{"compound": "Ba1 Cl2 O6", "space_group": "Fdd2", "method": "SevenNet-0 (machine-learned potential)", "volume [Å3/atom]": 17.9}
{"compound": "Li1 S2 Y1", "space_group": "I41/amd", "system": "neutral Li-on-Y antisite defect, 32-atom supercell", "method": "HISS", "computed maximum bandgap in the neighbourhood of the Fermi energy [eV]": 3.094, "computed HOMO-LUMO energy gap ΔE_HL [eV]": 0.000, "net magnetic moment of the simulation cell (spin only) [Bohr magnetons]": 2, "maximum atom-resolved spin moment [Bohr magnetons]": 0.230}
{"compound": "BaRhZn2", "space_group": "R3m", "method": "GGA-PBEsol", "cell length a [angstrom]": 4.362, "c-axis length [angstrom]": 16.62, "density [g cm⁻³]": 6.748, "average nearest-neighbor distance ⟨d_NN⟩ [angstrom]": 2.685, "closest atom–atom distance [angstrom]": 2.522}
{"compound": "Mg3CdSn2O8", "space_group": "C2/m", "system": "Nb substituting for Sn, 1 in 4", "method": "r²SCAN", "cell length a [angstrom]": 10.61, "b-axis lattice constant [angstrom]": 6.313, "c-axis length [angstrom]": 6.170, "average nearest-neighbor distance at the 6-coordinate dopant site [angstrom]": 2.081, "change in average atomic volume [%]": -0.007}
{"compound": "(100) Ge1 Si3 surface", "space_group": "Pmmn", "system": "hydrogen-terminated film, 11.7 Å thick", "method": "GGA-PBEsol", "computed band-gap energy [eV]": 0.87}
{"compound": "Ga1 H1 Rb1 Sb1", "space_group": "P3m1", "method": "GGA-PBEsol", "volume [Å3/atom]": 25.6}
{"compound": "Bi1 Cu1 F2 S1", "space_group": "Cmcm", "method": "vdW-DF-cx", "remark": "doubtful: it relaxed to a cell whose proportions differ from the given one's by over 8%", "direction-averaged hole mass m_h (harmonic mean) [m_e]": 0.707}
{"compound": "KTlO2", "space_group": "R-3m", "system": "Ga substituting for Tl, 1 in 13", "method": "r²SCAN", "energy of substitution [eV]": -2.36}
{"compound": "Hg1 Te2 Zn1", "space_group": "C222", "system": "neutral Te-on-Zn antisite defect (site 2 of 2), 24-atom supercell, referenced to the pure elements", "method": "r2SCAN+D4", "remark": "doubtful: it includes the strain energy of another functional's geometry", "energy of formation [eV]": 2.48}
{"compound": "C6 Mo1 Si4 Zr1", "space_group": "Pmm2", "system": "Zr-site Nb, sublattice concentration 1/4", "method": "OFR2", "remark": "doubtful: it includes the strain energy of another functional's geometry", "energy of substitution [eV]": 0.53}
{"compound": "Bi1 Ga2 Mg5", "space_group": "I4/mmm", "method": "PET-MAD-S 1.6 (machine-learned potential)", "compression modulus [GPa]": 50}
{"compound": "Ni7PdCu4Sn4", "space_group": "Pmmm", "method": "HSEsol+SOC", "near-Fermi-level density of states (DOS, window half-width ≈ 0.4 eV) [states/eV per atom]": 0.390, "Pd2CuSn–Ni2CuSn mixing energy (Pmmm endmembers as reference) [meV per atom]": 13.34}
{"compound": "silver metaborate (AgBO2)", "space_group": "I-42d", "method": "GW (G0W0 from HSE06)", "computed maximum bandgap in the neighbourhood of the Fermi energy [eV]": 3.357, "computed HOMO-LUMO energy gap ΔE_HL [eV]": 3.357}
{"compound": "(001) As1 Ir1 Te1 surface", "space_group": "P21/c", "system": "12.4 Å thick", "method": "HISS+SOC", "electron affinity χ [eV]": 4.43}
{"compound": "CaAuBi", "space_group": "Cmc21", "system": "neutral Ca vacancy, 24-atom cell", "method": "optB88-vdW", "remark": "doubtful: the average over energy may be far from the value at the Fermi level itself, and can even change the other way", "near-Fermi-level density of states (DOS, window half-width ≈ 0.4 eV) [states/eV per atom]": 0.247}
{"compound": "S2 Se4 Sn2 Zr1", "system": "atomically thin sheet", "method": "HSE", "remark": "doubtful", "electron affinity χ [eV]": 5.38}
{"compound": "Cl18 K1 Rb2 V3", "space_group": "Imm2", "method": "GGA-PBEsol", "density [g cm⁻³]": 2.440, "average nearest-neighbor distance ⟨d_NN⟩ [angstrom]": 2.396, "cell length a [angstrom]": 6.881, "b-axis lattice constant [angstrom]": 20.55, "c-axis length [angstrom]": 9.636, "mean nearest-neighbour (NN) distance of potassium for a coordination number of 12 [angstrom]": 3.391}
{"compound": "Al2 As1 Ga2 Sb3", "space_group": "Pm", "system": "Ga-site Pb (site 4 of 4), sublattice concentration 1/8", "method": "MACE-MPA-0+D3(BJ) (machine-learned potential)", "energy of substitution [eV]": 1.07}
{"compound": "C1 Hf2 S1", "space_group": "R3m", "method": "PET-OMAD-S (machine-learned potential)", "c44 [GPa]": 133.7, "Hill-averaged Poisson ratio": 0.225}
{"compound": "H1 Se2 Y1", "system": "neutral vacancy on the Se sublattice (3-fold site) in a sheet, 32-atom supercell, referenced to the pure elements", "method": "GGA-PBEsol", "energy of formation [eV]": 1.28}
{"compound": "S2 Se1 Y3", "space_group": "P-3m1", "system": "Y-site Hf (next to 6 S), sublattice concentration 1/12", "method": "HSE", "near-Fermi-level density of states (DOS, window half-width ≈ 0.4 eV) [states/eV per atom]": 0.425}
{"compound": "Pd3PtCu4", "space_group": "Im-3m", "method": "GGA-PBEsol", "remark": "doubtful: the average over energy may be far from the value at the Fermi level itself, and can even change the other way", "near-Fermi-level density of states (DOS, window half-width ≈ 0.4 eV) [states/eV per atom]": 1.160}
{"compound": "O4 W1 Y1", "space_group": "Cmmm", "system": "neutral vacancy on the O sublattice (3-fold site), 24-atom supercell", "method": "r²SCAN", "maximum displacement of a host atom from its unrelaxed position [angstrom]": 0.375}
{"compound": "Bi1 Te2", "space_group": "C2/m", "system": "atomically thin sheet, layer count 3", "method": "r2SCAN+rVV10", "remark": "doubtful", "electron effective mass [m_e]": 0.42}
{"compound": "N2 Ti3 Zn1", "space_group": "P63/mmc", "method": "HSE", "near-Fermi-level density of states (DOS, window half-width ≈ 0.4 eV) [states/eV per atom]": 0.367}
{"compound": "O6 Ru2 Sr1", "space_group": "P-31m", "system": "Ru-site Y, 16.7% Y doping", "method": "DFT-LDA", "remark": "doubtful: the moment doesn't fit the electron count, so bands are partly filled on this k-mesh", "net magnetic moment of the simulation cell (spin only) [Bohr magnetons]": 1.36, "maximum atom-resolved spin moment [Bohr magnetons]": 0.804}
{"compound": "H2 I1 Na3", "space_group": "Immm", "method": "DFT-LDA", "electron effective mass [m_e]": 0.46}
{"compound": "Nb6 Pb1 Sn1", "space_group": "Pm-3", "method": "r2SCAN+rVV10", "volume [Å3/atom]": 18.7}
{"compound": "Hg4 Se5 Zn1", "space_group": "I-4m2", "system": "Zn-site Ag, sublattice concentration 1/5", "method": "GGA-PBEsol", "remark": "doubtful", "net magnetic moment of the simulation cell (spin only) [Bohr magnetons]": 0.394, "maximum atom-resolved spin moment [Bohr magnetons]": 0.046}
{"compound": "(001) Mo1 O6 Si2 surface", "space_group": "C2/c", "system": "7.3 Å thick", "method": "GGA-PBEsol", "surface energy γ [J/m2]": 2.00}
{"compound": "As2 Hg1 K2 Na2", "space_group": "R-3m", "method": "HSE", "cell length a [angstrom]": 5.370, "c-axis length [angstrom]": 28.57, "density [g cm⁻³]": 3.314, "average nearest-neighbor distance ⟨d_NN⟩ [angstrom]": 2.915, "closest atom–atom distance [angstrom]": 2.480}
{"compound": "Au1 Cs2 Cu1 S1 Se1", "space_group": "P1", "method": "HSE", "Hill shear modulus [GPa]": 5.70, "Hill-averaged Young's modulus [GPa]": 15.06, "Hill-averaged Poisson ratio": 0.321, "longitudinal wave velocity of the polycrystalline aggregate [km s⁻¹]": 2.159, "speed of sound (shear waves, polycrystal) [km s⁻¹]": 1.110, "Debye temperature Θ_D from the average sound velocity [K]": 110.0}